Simulation summary

[an optimally tuned hybrid (PBE-based)] rhombohedral bismuth triiodide: tuned fraction of short-range exact exchange = 35.7 %, Wannier function spread (tuning orbital) = 2.29 Å²